Computed values

Ga₂O₃ in the amorphous state, O atom (bonded to 3 Ga; to 2 Ga without the defect; 3.79 Å from the defect) at an O vacancy holding one H (charge +1; as H on metal; the missing O was bonded to 3 Ga; nearest metals Ga at 1.8 Å, Ga at 2.1 Å, Ga at 2.4 Å, Ga at 3.2 Å and Ga at 3.5 Å); LAK on r2SCAN geometries (remark: such values missed their lab check; a learned potential made the glass); nuclear quadrupole coupling constant C_Q of ¹⁷O 5.30 MHz
amorphous indium gallium zinc oxide with an atomic ratio of In:Ga:Zn = 2:1:3, O atom (bonded to 2 In and 1 Ga; 2.68 Å from the defect) at an O vacancy (charge +2; the missing O was bonded to 2 In and 2 Zn; nearest metals In at 2.3 Å, In at 2.6 Å, Zn at 2.7 Å, Zn at 3.0 Å and Zn at 3.1 Å); LAK on r2SCAN geometries (remark: such values missed their lab check; a learned potential made the glass); nuclear quadrupole coupling constant C_Q of ¹⁷O 3.02 MHz
InGaZnO₄ (amorphous, quench rate = 3 K/ps), O atom (neighbours Ga at 1.85 Å (which has 4 O), Zn at 1.90 Å (3 O), In at 2.15 Å (5 O); 2.75 Å from the defect) at an O vacancy holding one H (charge +1; as H on metal; the missing O was bonded to 1 In, 1 Ga and 1 Zn; nearest metals Ga at 1.9 Å, Zn at 1.9 Å, In at 2.2 Å, Ga at 3.5 Å and Ga at 3.5 Å); r2SCAN (remark: such values missed their lab check; a learned potential made the glass); nuclear quadrupole coupling constant C_Q of ¹⁷O 5.28 MHz; electric field gradient asymmetry parameter 0.33
a-In-Zn-O (cation ratio In:Zn = 2:1), O atom (bonded to 2 In and 2 Zn; 2.61 Å from the defect) at interstitial H (charge -1; as H on metal; nearest metals Zn at 2.0 Å, In at 2.0 Å, Zn at 2.0 Å, Zn at 2.3 Å and Zn at 3.1 Å); HSE06 on r2SCAN geometries (remark: such values missed their lab check; a learned potential made the glass; it may ionize in a larger cell; usually not the lowest form at this charge); nuclear quadrupole coupling constant C_Q of ¹⁷O 2.62 MHz
amorphous In-Ga-Zn oxide (In:Ga:Zn = 2:3:1), O atom (bonded to 1 In and 2 Ga; 3.90 Å from the defect) at an O vacancy (charge 0; the missing O was bonded to 2 In and 2 Ga; nearest metals In at 1.9 Å, Ga at 1.9 Å, Ga at 2.4 Å, In at 2.4 Å and In at 3.6 Å); LAK on r2SCAN geometries (remark: such values missed their lab check; a learned potential made the glass); nuclear quadrupole coupling constant C_Q of ¹⁷O 5.35 MHz
amorphous In-Ga-Zn oxide (In:Ga:Zn = 10:1:1), O atom (bonded to 2 In and 1 Zn; 3.41 Å from the defect) at interstitial H (charge +1; as a hydroxyl; nearest metals In at 2.6 Å, Ga at 2.7 Å, In at 2.7 Å, In at 3.3 Å and In at 3.4 Å); LAK on r2SCAN geometries (remark: such values missed their lab check; a learned potential made the glass; includes a lasting rearrangement of the glass); nuclear quadrupole coupling constant C_Q of ¹⁷O 4.54 MHz
a-In-Zn-O (cation ratio In:Zn = 1:1), O atom (bonded to 3 In; to 3 In and 1 Zn without the defect; 2.62 Å from the defect) at an O vacancy holding one H (charge +1; as H on metal; the missing O was bonded to 1 In and 2 Zn; nearest metals Zn at 1.8 Å, Zn at 1.9 Å, In at 2.4 Å, In at 3.4 Å and Zn at 3.5 Å); r2SCAN (remark: such values missed their lab check; a learned potential made the glass); nuclear quadrupole coupling constant C_Q of ¹⁷O 5.94 MHz; electric field gradient asymmetry parameter 0.43
amorphous indium gallium zinc oxide with an atomic ratio of In:Ga:Zn = 1:2:1, O atom (bonded to 1 In, 2 Ga and 1 Zn; 3.40 Å from the defect) at an O vacancy holding one H (charge -1; as H on metal; the missing O was bonded to 1 In and 2 Zn; nearest metals Zn at 1.7 Å, Zn at 1.9 Å, In at 2.3 Å, Ga at 3.3 Å and Ga at 3.7 Å); HSE06 on r2SCAN geometries (remark: such values missed their lab check; a learned potential made the glass; metals trap two of the electrons, and in HSE06 such forms are almost never as stable as charge +1); nuclear quadrupole coupling constant C_Q of ¹⁷O -2.60 MHz